First-principles data

| crystal | symmetry | case | theory | remark | result |
|---|---|---|---|---|---|
| a shorted capacitor of tetragonal (P4mm) PbTiO3 (001) between Pt(001) electrodes | - | 25 cation planes thick, ending in TiO2, fcc Pt strained to fit the film, abrupt single-domain model | HSE06 band edges on the r²SCAN+rVV10 line-up | this method missed its lab check | electron barrier (interface that the polarization points away from) 1.36 eV; electron barrier (interface that the polarization points toward) 0.92 eV; hole barrier (interface that the polarization points away from) 1.57 eV; hole barrier (interface that the polarization points toward) 2.02 eV |
| CH3CH2CH2CH3 adsorbed on Al-terminated Al3Ti(110) | - | - | r²SCAN+rVV10//rev-vdW-DF2 | the same calculation in rev-vdW-DF2 missed its lab check on binding energies | harmonic free energy of adsorption at 10 Pa (200 °C) 0.78 eV; harmonic free energy of adsorption at 10 Pa (300 °C) 1.00 eV; harmonic free energy of adsorption at 10 Pa (400 °C) 1.22 eV |
| low-density amorphous structure of InGaZnO4 at 5.53 grams per cubic centimetre | - | O atom (bonded to 2 Ga and 2 Zn; to 1 In, 2 Ga and 2 Zn without the defect; 3.87 Å from the defect) at an O vacancy (charge 0; the missing O was bonded to 3 In; nearest metals In at 1.8 Å, In at 2.3 Å, In at 2.3 Å, Ga at 3.6 Å and Zn at 3.6 Å) | HSE06 on r²SCAN geometries | such values missed their lab check; a learned potential made the glass | quadrupole coupling C_Q of ¹⁷O 3.38 MHz |
| a Si dangling bond (backed by two N and one O) near the interface of Si4O5N2 on Si(001) | - | 1.9 Å into the amorphous Si4O5N2 from interface 1, total charge 0, reaction: Si• + HCl → Si-Cl + H | r²SCAN | one path at one site in one model; an end point may not be fully relaxed; not checked against measurements | energy of the initial state relative to the neutral dangling bond alone and HCl in the gas -0.27 eV; energy of the transition state relative to the neutral dangling bond alone and HCl in the gas 0.58 eV; energy of the final state relative to the neutral dangling bond alone and HCl in the gas 0.08 eV; reaction energy from separated reactants to separated products 0.14 eV |
| Mg-doped m-ZrO2 (P21/c), 3.12 cat% Mg, with 1.56% compensating O vacancies | - | film constrained in plane to the (001) net of the polar phase, biaxially strained by +2%, own lowest-energy orientation, alloy modeled by one Zr31MgO63 SQS | LDA | not checked against measurements | energy relative to the polar Pca21 film -70.2 meV per formula unit |
| SiMe2(NMe2)2 adsorbed on bare Cu(111) | - | intact molecule, surface coverage 1.14 nm^-2 | rev-vdW-DF2 | the same calculation in r2SCAN+rVV10 missed its lab check | adsorption energy (negative if bound) -0.82 eV |
| the gas-phase reaction SiH3(StBu) → SiH3(SH) + Me2C=CH2 | - | - | transition-state theory on ωB97M(2)//PBE0-D3(BJ) | not checked against measurements | log10 of the high-pressure rate constant in s⁻¹ (200 °C) -11.7; log10 of the high-pressure rate constant in s⁻¹ (300 °C) -7.2; log10 of the high-pressure rate constant in s⁻¹ (400 °C) -4.0 |
| copper dialuminide | I4/mcm | native Al interstitial (Al_i) | RPBE | the same calculation in r2SCAN missed its lab check on diffusion in compounds; its lowest form is Al on Cu's site plus Cu interstitial | migration barrier (in the basal plane) 0.68 eV; activation energy of diffusion, formation plus migration (in the basal plane, stoichiometric crystal at 300 °C) 1.97 eV; migration barrier counted from the lowest metastable state on its path (in the basal plane) 0.15 eV; migration barrier (along c) 0.92 eV; activation energy of diffusion, formation plus migration (along c, stoichiometric crystal at 300 °C) 2.21 eV; migration barrier counted from the lowest metastable state on its path (along c) 0.39 eV |
| NO on Ru(0001) | - | - | detailed balance with unit sticking on rev-vdW-DF2 | this method missed its lab check on binding energies | log10 of the desorption rate constant in s⁻¹ (200 °C) -13.3; log10 of the desorption rate constant in s⁻¹ (300 °C) -8.1; log10 of the desorption rate constant in s⁻¹ (400 °C) -4.5 |
| hydroxylated α-Al2O3(0001), with 15.3 bridging OH per nm² | - | Cl atom (in AlCl2; bonded to Al; accepting an H bond from O; one of 2 alike) of the adsorbed product of the step O-H* + AlCl3 → O-AlCl2* + HCl, coverage 0.73 per nm² | PBEsol ΔSCF on r²SCAN+rVV10 geometries | not checked against measurements; the product may have lower forms | core-level Cl 2p3/2 binding-energy shift (relative to Cl bonded to Al in gaseous AlCl3) -3.98 eV |
| TiO2 in the rutile structure with Si occupying 4 of the Ti sites in 8 formula units | - | single quasirandom supercell with Cm symmetry at zero stress, a ≤ b along the ideal rutile axes | r²SCAN+rVV10 | not checked against measurements; undoped rutile TiO2 comes out much too soft; includes local shifts around the defects | mean polar displacement of Ti along a 0.050 Å; mean polar displacement of Ti along b 0.050 Å; mean polar displacement of Ti along c 0.003 Å |
| lone Ir adatom on a double pseudomorphic Cu layer supported on Ir(111) | - | - | r²SCAN+rVV10 | the adatom is metastable, as it's lower once it enters or rearranges the surface; it's partly embedded in the top layer; the program warned about an electronic state; the added element's arrangement is assumed | energy change on exchange with a surface atom -1.250 eV |
| amorphous In-Ga-Zn oxide (In:Ga:Zn = 1:3:6) | - | 13 O atoms (those within 4 Å of the defect) at an O vacancy (charge +2; the missing O was bonded to 2 In, 1 Ga and 1 Zn; nearest metals In at 2.0 Å, Zn at 2.2 Å, Ga at 2.3 Å, In at 2.7 Å and Zn at 3.3 Å) | r²SCAN | not checked against measurements; a learned potential made the glass; includes a lasting rearrangement of the glass; without the cell's charged background, about 0.2 eV higher per unit of positive charge | mean initial-state O 1s binding-energy shift (relative to the same atoms without the defect) 0.31 eV |
| amorphous Ga2O3 (a-Ga2O3) | - | Ga atom (bonded to 4 O at 1.87 to 1.91 Å), no defects, quench #3 | r²SCAN with semicore states | such values missed their lab check; a learned potential made the glass | quadrupole coupling C_Q of ⁷¹Ga 14.1 MHz |
| initially bare Ni(100), after adsorbing 25.0 H per nm² | - | removal of one surface atom as Ni(g), 0.96 nm² cell | rev-vdW-DF2//r²SCAN+rVV10 | not checked against measurements; a rebuilt layer, which a real surface needn't reach; an upper bound; its electronic state is in doubt | removal energy (at the easiest site found, with any ligands taken from the surface) 5.37 eV |
| reaction of Si(OH)2(OSiH3)(CH2CH2CH3) with H2O in water to give Si(OH)3(CH2CH2CH3) and SiH3(OH) | - | 1 M in pure H2O, no dissociation, no explicit solvent waters | r²SCAN-D4/SMD//B3LYP-D4 | checked against only a few measurements | Gibbs energy of reaction at 25 °C 5.8 kJ/mol |
| aqueous speciation reaction [Hf(OH)4(H2O)2] + H2O2 = [Hf(HO2)(OH)3(H2O)2] + H2O | - | ligand, in any protonation state: peroxide | PBE0-D3(BJ)/SMD//B3LYP-D4 with 12 explicit outer waters | not checked against measurements, and ωB97M-V/SMD's mean absolute error on binding constants is 1.8 log units | log10 of the equilibrium constant at 25 °C 4.5 |
| splitting of CH2NH2* into CH2* and NH2* on the CoSi2(111) surface with silicon as the outermost layer | - | - | optB88-vdW//rev-vdW-DF2 | not checked against measurements | reaction energy (each species adsorbed separately) -0.86 eV |
| reaction of HCl with GaCl2(H2O)–AsH2 (model compound for GaAs) that cleaves the Ga–As linkage in aqueous solution | - | extra explicit H2O: 3, etchant: 1 mol/L, preassociated, pathway: metal binds incoming ligand first | PBE0-D3(BJ)/SMD//B3LYP-D4 | this method missed its lab check; the change with temperature is unreliable; the metal has fewer neighbors than in many solids, so may react far more easily than its film; the metal may hold too few waters; ωB97M-V's barriers on metals are below measured ones | log10 of the Eyring rate per bond in s⁻¹ (80 °C, 1 mol/L of preassociated etchant) 5.1 |
| 4H-SiC | P63mc | interstitial F next to interstitial O, 4H polytype, charge 0, spin 1/2, about Cs symmetry, nucleus: Si with 1 O at 1.76 Å and 4 C at 1.83 to 2.22 Å, 2.22 Å from the atom with the most spin | PBEsol on HSE06 geometries | this charge is never the stable one | net spin on the atom (in its Voronoi cell) 0.029 electrons |
| wurtzite Al0.67Sc0.33N(0001) thin-film capacitor with its top and bottom Pt(111) electrodes shorted together | - | 8 cation planes thick, ordered alloy with zigzag chains of the rarer cation, fcc Pt strained to fit the film, abrupt single-domain model, with 1/3 H added for each outermost cation at its top interface, polarized away from the top interface | r²SCAN+rVV10 | not checked against measurements | out-of-plane zero-field polarization of the structure in the film's middle (counted from the layered hexagonal structure) 107.9 μC/cm²; electric displacement field in the film's middle 108.4 μC/cm²; out-of-plane strain in the film's middle (relative to the bulk at the same in-plane lattice) 0.2 %; mean out-of-plane polar cation-anion offset in the bulk 0.50 Å |
| freestanding ZrO2 membrane with (011) faces and 8 cation layers, derived from the polar oIII polymorph (Pca2_1) | - | polar along c, 1 × (2 N in place of 3 O) on each face of the 38 Å² cell | r²SCAN+rVV10 | not checked against measurements; it may have no barrier to the lower form; only metastable | mean bond length in cation layer 1 (counted from the polarization's positive face) 2.082 Å; mean bond length in cation layer 2 (counted from the polarization's positive face) 2.176 Å; mean bond length in cation layer 3 (counted from the polarization's positive face) 2.164 Å; mean bond length in cation layer 4 (counted from the polarization's positive face) 2.134 Å; mean bond length in cation layer 5 (counted from the polarization's positive face) 2.132 Å; mean bond length in cation layer 6 (counted from the polarization's positive face) 2.152 Å |
| gas-phase dissociation BMe2(NCO) → BMe2 + NCO | - | - | CCSD(T)//ωB97X-D3(BJ) | not checked against measurements | bond dissociation energy at 0 K 5.86 eV |
| (2×1) Si(100) with H on every dimer atom, one each, plus 0.8 adsorbed HF per nm² | - | removal of one surface atom as SiHF(g), 1.18 nm² slab cell | rev-vdW-DF2//r²SCAN+rVV10 | not checked against measurements; a rebuilt layer, which a real surface needn't reach; an upper bound | removal energy (at the easiest site found, with any ligands taken from the surface) 3.77 eV |
| TS2 for Si–N bond cleavage in Si(NHSiH3)F2–NHSiH3 (silicon nitride cluster model) by OH⁻ in water | - | 3 further explicit waters, etchant at 1 mol/L, associative path; at this point: H transfer | B3LYP-D4/C-PCM | - | Si-N distance (bond to the leaving group) 1.907 Å; magnitude of the imaginary frequency 887 cm-1 |
| zinc-blende aluminium antimonide | - | Al-site In (In_Al), charge-neutral | HSE06 (partly with r²SCAN force constants) + T-matrix and Boltzmann transport | the same calculation in r2SCAN missed its lab check | lattice thermal conductivity at 300 K (1e17 defects/cm³) 68.4 W/(m K); lattice thermal conductivity at 300 K (1e18 defects/cm³) 67.1 W/(m K); lattice thermal conductivity at 300 K (1e19 defects/cm³) 58.3 W/(m K); lattice thermal conductivity at 300 K (1e20 defects/cm³) 34.0 W/(m K); lattice thermal conductivity at 300 K (1e21 defects/cm³) 13.6 W/(m K) |
| subsurface O interstitial in Ta(110) | - | 1.6 O/nm², most stable site at a depth of 2.15–4.3 Å | RPBE on rescaled rev-vdW-DF2 geometries | the same calculation in rev-vdW-DF2 missed its lab check on pure metals | absorption energy (O taken from gaseous H2O minus H2, negative if exothermic) -0.88 eV; energy relative to O on the surface 1.50 eV |
| p(2×1)-O/Mo(110) (0.5 ML, threefold hollow) | - | C atom (bonded to H, 2 C and Ru; one of 6 alike) of intact adsorbed (benzene)(1,3-cyclohexadiene)ruthenium, coverage = 0.89/nm2 | RPBE ΔSCF on r²SCAN+rVV10 geometries | not checked against measurements; partly dissociated, with a bond stretched by over 18%; at best metastable, as a reacted form is lower | core-level C 1s binding-energy shift (relative to C bonded to H, 2 C and Ru in gaseous Ru(C6H6)(chd), 1.42, 1.43 and 2.13 Å from its heavy neighbours, after adding the adsorbate-free surface's work function) -0.48 eV |
| a-InGaZnO (In:Ga:Zn = 1:4:1) | - | O atom (neighbours Ga at 1.86 Å (which has 5 O), Ga at 1.96 Å (5 O), Zn at 2.00 Å (5 O); 2.21 Å from the defect) at an O vacancy holding one H (charge 0; as H on metal; the missing O was bonded to 2 Ga; nearest metals Ga at 1.8 Å, Ga at 2.5 Å, Zn at 2.7 Å, Ga at 2.8 Å and Zn at 3.0 Å) | r²SCAN | a learned potential made the glass; this form is never the stable one in HSE06 | net s spin on the atom (in its PAW sphere) 0.008 electrons; net p spin on the atom (in its PAW sphere) 0.119 electrons |
| the first intermediate in the aqueous cleavage of the Si-Ge bond of Si(GeH3)2(OH)-GeH3 (a cluster model of SiGe) by HF2⁻ | - | 3 further explicit waters, etchant at 1 mol/L, associative path; at this point: adduct | B3LYP-D4/C-PCM | - | Si-Ge distance (bond to the leaving group) 2.400 Å; Si-F distance (new bond) 1.818 Å; angle between the new bond and the bond to the leaving group 88 degrees |
| a-InGaZnO (In:Ga:Zn = 4:2:3) | - | In atom (bonded to 6 O; 2.61 Å from the defect) at interstitial H (charge -1; as a hydroxyl; nearest metals In at 2.6 Å, In at 2.7 Å, In at 3.0 Å, Zn at 3.0 Å and In at 3.2 Å) | HSE06 on r²SCAN geometries | such values missed their lab check, which had only other elements; a learned potential made the glass; metals trap two of the electrons, and in HSE06 such forms are almost never as stable as charge +1 | quadrupole coupling C_Q of ¹¹⁵In 171 MHz |
| gaseous CF2ClCF2Cl | - | name: 1,2-dichlorotetrafluoroethane | ωB97X-D3(BJ) | - | zero-point energy 0.708 eV; lowest harmonic wavenumber 69 cm-1; highest harmonic wavenumber 1308 cm-1 |